Computed values

[r2SCAN on HSE06 geometries] hexagonal La2O3 (space group P-3m1), Zr on La's site next to a vacancy of O, charge 0, spin 1/2, on the O site with 4 La at a mean 2.39 Å, about Cs symmetry, nucleus: La with 7 O at 2.37 to 2.88 Å, 3.62 Å from the atom with the most spin, mean of 2 alike (remark: hardly checked against measurements for such a metal; this charge is never the stable one; the orbital term is left out, and may be large; the isotropic part lacks core polarization): isotropic ¹³⁹La hyperfine coupling a = -14.3 MHz, axial ¹³⁹La hyperfine coupling b (A∥ = a + 2b) = 2.46 MHz